CaSn$_{2}$Pb$_{2}$S$_{5}$ [Imm2]
functional: DFT (r2SCAN)
remark: doubtful: the cell and its end members may not have kept one structure
mixing enthalpy with respect to Immm CaPb$_{4}$S$_{5}$ and Immm CaSn$_{4}$S$_{5}$: 1.840 meV atom⁻¹

CaSn3PbS5 [Imm2]
functional: hybrid DFT (HSE06)
remark: doubtful: the cell and its end members may not have kept one structure
mixing enthalpy with respect to Immm CaPb$_{4}$S$_{5}$ and Immm CaSn$_{4}$S$_{5}$: -0.467 meV atom⁻¹